Simulation summary

formula  symmetry  method  remark  top zone-centre optical mode [cm-1]
tetragonal Hf2La2O5Se2  #139  MACE-MPA-0 (machine-learned potential)  without LO-TO splitting  831
orthorhombic Hg2CdTe3  #22  PET-MAD-S 1.6 (machine-learned potential)  without LO-TO splitting  120
NbRuRhAl  P4mm  PET-OMat-S (machine-learned potential)  without LO-TO splitting  341
tetragonal VTiTa3C5  #107  PET-OMAD-S (machine-learned potential)  without LO-TO splitting  770
hexagonal GaCrNbC  #186  SevenNet-l3i5 (machine-learned potential)  without LO-TO splitting  575
Ba4Mg3Ag  P4/mmm  MACE-MPA-0 (machine-learned potential)  without LO-TO splitting  150
rhombohedral PbCsAs  #160  PET-OMAD-S+D3(BJ) (machine-learned potential)  without LO-TO splitting  180
trigonal Os2SrO6  #162  SevenNet-l3i5 (machine-learned potential)  without LO-TO splitting  630
Rh2CoAl3  P4/mmm  MACE-MPA-0 (machine-learned potential)  without LO-TO splitting  359
monoclinic HfIn2Cl2Br4  #12  GGA-PBEsol  without LO-TO splitting  297
cubic BiFeBa2O6  #225  GGA-PBEsol  not the ground state; without LO-TO splitting  598
tetragonal CoSc4  #87  LDA  without LO-TO splitting  250
tetragonal Ag4NiSc5  #123  PET-OMat-S (machine-learned potential)  without LO-TO splitting  242
trigonal AgPdV2S4  #164  PET-OMat-S (machine-learned potential)  without LO-TO splitting  488
rhombohedral SnNiCuAg  #166  PET-OMat-S (machine-learned potential)  without LO-TO splitting  179
orthorhombic Al2In3As4Sb  #44  GGA-PBEsol  without LO-TO splitting  343